Simulation summary

According to r²SCAN, Ba3Sc2O6 (space group I4/mmm) has a B_0 of 102 GPa.
At the r2SCAN+rVV10 level, HfMoCo2Si2 (space group P2_1/m) shows a calculated band gap of 0.00 eV.
According to r²SCAN, Ti3SiO (space group Cmcm) has an atomic volume of 13.0 Å3/atom.
At the r²SCAN level, the (100) surface plane of beta-CdUO4 shows an ionization potential (IP) of 7.07 eV.
According to r²SCAN, Zr30Ag5In12Ga (space group I422) has an atomic volume of 22.1 Å3/atom.
According to r2SCAN+U, Ni2Mo3O12 (space group C2/c) has an atomic volume of 15.6 Å3/atom.
According to r2SCAN+rVV10, the (10-1) surface of GdBi17Te17Se18S (space group Cm) has a surface energy γ of 0.30 J/m².
At the a learned potential, on slabs that it relaxed and DFT didn't level, TiV4Ge3 (space group I4/mcm) (face: (0 0 1)) shows an average surface energy of the equilibrium crystal shape from slabs relaxed with a machine-learned potential rather than DFT of 2.21 J/m², a percentage area of the dominant form in the equilibrium habit, from slabs optimised with a machine-learned interatomic potential and not DFT of 34 %, an equilibrium crystal shape (ECS) flatness (slabs relaxed by ML potential, not DFT) of 1.22, an elongation of the Wulff construction from slabs optimized with a machine learning interatomic potential but not with DFT of 1, a sphericity of the equilibrium crystal shape from slabs relaxed with a machine-learning potential rather than DFT of 0.97 and an area fraction of {001} facets in the Wulff shape (MLIP-relaxed slabs, no DFT relaxation) of 3 %.
At the r²SCAN level, the (10-10) surface plane of AlZr3N2 (space group P6_3/mmc) shows a WF of 3.34 eV.
At the band alignment (HSE06, as a correction to r2SCAN+U) level, the (010) surface plane of monoclinic NiWO4 shows an E_CBM − E_CBM(GaAs) at the HSE06 level of 0.33 eV, a HSE06 valence band offset (hole barrier) from GaAs of 2.30 eV and a minimum carrier injection barrier from GaAs at the lowest-energy surface in HSE06 of 0.33 eV.
According to r2SCAN+rVV10, Mn2Ga2S5 (space group P-3m1) has an interlayer slip barrier per unit area of 1.62 meV/Å² and an interlayer sliding barrier (at the harder gap if there are two) of 1.62 meV/Å².
According to band alignment in G0W0 (on r2SCAN's bands), the (10-12) surface plane of SrHf(BO3)2 (space group P-31c) has an ionisation potential of the most stable crystal face from one-shot GW of 9.05 eV and a G0W0 electron affinity of the most stable surface of 0.83 eV.
At the r²SCAN level, Hf7TeO16 (space group P21) shows a ΔE vs. competing phases of 19 meV atom⁻¹.
According to r²SCAN, the (10-13) surface of Zr16Si4C5N15 (space group P3m1) has a surface energy γ of 2.37 J/m².
At the r²SCAN level, beta-BeO shows a magnetic moment per atom of 0.00 μB/atom.
At the PBEsol+U+V level, CrTa16Mo7O48 (space group P-1) (element: Mo) shows a mean Hubbard parameter U from linear-response calculations of 4.95 eV, a linear-response inter-site V averaged over the ligands of 1.17 eV and a d-projected weight at the valence-band maximum (VBM) within PBEsol+U+V of 79 %.